Simulation summary

Compound, System, Method, Remark, Result
β-Si3N4(0001) with 6.0 NH2 and 6.0 NH per nm², "reaction N-H* + AlMe2Cl → N-AlMe2* + HCl (first ligand exchange), 1.50 nm² cell", r2SCAN+rVV10, -, post-reaction bond distance R(Al-N) of the newly formed bond 1.88 Å
bare AlN(10-10), "ordered monolayer of the amine C10H6F17N (R-NH2 → RNH2*, R = 1H,1H,2H,2H-perfluorodecyl), 2.59 molecules per nm², 2 per cell", optB88-vdW on rev-vdW-DF2 geometries, "not checked against measurements; protons moved, so the layer isn't quite the equation's product", "average reaction energy per adsorbate (uncoated surface and gas as reference, negative = favourable) -3.86 eV"
a-InGaZnO (In:Ga:Zn = 4:1:1), "H atom (of a hydroxyl; nearest O at 0.969 and 2.51 Å; its O has Zn at 2.07 Å (which has 5 O), In at 2.25 Å (6 O), In at 2.31 Å (6 O)) at interstitial H (charge -1; as a hydroxyl; nearest metals Zn at 2.4 Å, In at 2.5 Å, Zn at 2.7 Å, In at 2.8 Å and In at 3.0 Å)", LAK on r2SCAN geometries, "such values missed their lab check, which had only other elements; a learned potential made the glass; it may ionize in a larger cell; metals trap two of the electrons, and in HSE06 such forms are almost never as stable as charge +1", ²H quadrupole coupling constant C_Q 0.286 MHz; quadrupole asymmetry parameter η 0.02
"SiO2 (amorphous, surface OH: 4.1 nm⁻²)", "band of the symmetric Si-O stretch of O bonded to Mo and Si (mixed with the Si-O stretch of O bonded to Mo and Si; Mo-O stretch of O bonded to Mo and Si; one mode per cell) at the reacting site after the step O-H* + (O)2MoCl3* → (O)3MoCl2* + HCl (earlier: MoCl5 binds at O-H and loses Cl as HCl, then the grafted group loses Cl as HCl to another O-H), in-plane cell area of 1.5 nm²", rev-vdW-DF2, "one small patch, and a learned potential made the glass; the product may have lower forms", mean bond distance of the stretching bonds 1.648 Å
RuO4 adsorption on the Ru/Si-terminated CsCl-type RuSi(110) surface bearing 12.3 H per nm², in-plane cell area 0.97 nm², RPBE//rev-vdW-DF2, "the same calculation in rev-vdW-DF2 missed its lab check on clean surfaces; the surface itself rearranges; the layer rearranges into a higher form than its reference, and a lower one may exist; an adsorbed state may be short-lived", E_ads (negative if bound) -2.69 eV; coverage-induced change in adsorption energy from the clean surface (positive if weaker) 0.46 eV
bare Rh(111) surface, "surface Rh atom (bonded to H and 9 Rh; level with the adsorbate-free surface's top heavy atom; one of 2 alike) beside the adsorbed product of the step Me* → CH2* + H* (earlier: Me is adsorbed alone), adsorbed at a surface density of 1.01 × 10¹⁴ per cm²", r2SCAN on r2SCAN+rVV10 geometries, the product may have lower forms, "Rh Bader charge (ground state) -0.02 e; net Bader charge of the core-ionized rhodium atom, core-hole charge included -0.14 e"
diffusion of the pair of substitutional Sb and a vacancy on Si sites along the coincidence interface of C54 TiSi2(001) with Si-terminated 3C-SiC(111), "SiC strained 1.6% and 1% to fit a 3:7 ratio of surface cells at 10.7° rotation, in the setting with a shortest and c longest", PBEsol, the same calculation in r2SCAN missed its lab check; an idealized interface, "ΔE_seg (reference: same defect in bulk TiSi2, negative = segregation favored) -2.03 eV"
first transition state in aqueous cleavage of the Si-C bond of Si(OH)3-CH3 (cluster model of a low-k organosilicate) by HF2⁻, "2 further explicit waters, etchant at 1 mol/L, associative path; at this point: Si-F forms", ωB97M-V/SMD//B3LYP-D4, -, Wiberg index of the scissile Si–C bond to the leaving group 0.79; IAO partial charge of the central Si 1.82 e; IAO charge on the leaving C -0.93 e; Wiberg bond index (WBI) for the incipient Si–F bond 0.20